DFT results

Calculations on Au3ZnAl2 in P4/mmm with DFT-r2SCAN yield a density of states within about 0.2 eV of the Fermi level of 0.252 states/eV per atom, a Drude plasma energy (mean over directions) of 7.595 eV, a Drude plasma energy (in the basal plane) of 8.223 eV, a Drude plasma energy (along c) of 6.149 eV, a resistivity times mean free path, ρλ (mean over directions) of 11.38 10⁻¹⁶ Ω m² and a resistivity times mean free path, ρλ (in the basal plane) of 9.921 10⁻¹⁶ Ω m².
Calculations on Sc2ZrZn in P4/mmm with DFT-HSE06 (remark: doubtful: the average over energy may be far from the value at the Fermi level itself, and can even change the other way) yield a density of states within about 0.2 eV of the Fermi level of 0.739 states/eV per atom.
Calculations on Tl2HgSiSe4 in I-42m (+1.2% shear, axes [110] and [001]) with DFT-HSE06 yield a lowest optical phonon at the zone centre (negative if imaginary) of 14.17 cm⁻¹.
Calculations on Rb2CdF2Cl2 in I4/mmm (at 4.5 GPa) with PET-MAD-S 1.6+D3(BJ) (machine-learned potential) (remark: without LO-TO splitting) yield a top optical phonon of 426 cm⁻¹.
With DFT-r2SCAN, we obtain for SrZrSi2O7 in C2 a shortest distance from Zr to its first shell of neighbours of 2.059 Å and a longest distance from Zr to its first shell of neighbours of 2.165 Å.
With mBEEF, we obtain for TiNbIn in I4mm (at the lattice parameters of HfNbIn) a density of states within about 0.2 eV of the Fermi level of 1.170 states/eV per atom and a mean Fermi velocity of 2.407 10⁵ m/s.
Calculations on Sr3TaN3 in Cmcm with DFT-PBEsol yield a bulk modulus of 74 GPa.
Calculations on Hf2Au3Zn in P4mm with AM05 yield a density of states within about 0.2 eV of the Fermi level of 0.733 states/eV per atom.
With DD-RSH-CAM, we obtain for SnI2 (tin(II) iodide) in P3m1 (+3.38% shear, axes [0001] and [1-100]) a computed band gap of 2.62 eV. As measured, unstrained SnI2 (C2/m) has a band gap of 2.4 eV.
Calculations on Ga2AlP2Sb in I-4m2 (at 4.5 GPa) with PET-OMat-S (machine-learned potential) yield a mean lattice thermal conductivity at 300 K of 16.71 W/(m K), a lattice thermal conductivity across the c axis at 300 K of 20.06 W/(m K) and a mean lattice thermal conductivity at 300 K with a single isotope of each element of 16.96 W/(m K).
Calculations on SnPbTe2 in P4/mmm with DFT-HSE06 yield a volume of 33.4 Å³ per atom.
With HSE06+D3, we obtain for HOF in P212121 (pressure: 2 GPa) a lowest optical phonon at the zone centre (negative if imaginary) of 83.73 cm⁻¹.
Calculations on Y2C3N6 in C2/m (biaxially strained by -2.4% in the (001) plane) with LC-ωPBE yield a computed smallest direct gap of 8.887 eV, an energy relative to the unstrained cell of 8.471 meV/atom and a mean in-plane stress, positive in tension of -4.655 GPa.
Calculations on LaMnSbO6 in P312 (biaxially strained by -1% in the (10-10) plane) with DFT-HSE06 yield a lattice constant c of 5.163 Å, a density of 5.860 g/cm³, a mean distance to the nearest neighbour of 1.961 Å, a shortest distance from La to its first shell of neighbours of 2.425 Å, a longest distance from La to its first shell of neighbours of 2.448 Å and a strain normal to the (10-10) plane of 0.831 %.
Calculations on ZrIr2Ga in I4/mmm with vdW-DF yield a density of states within about 0.2 eV of the Fermi level of 0.253 states/eV per atom and a mean Fermi velocity of 8.110 10⁵ m/s.
With DFT-HSE06, we obtain for Nb6IrNi in Pm-3 (remark: without LO-TO splitting) a top optical phonon of 318 cm⁻¹.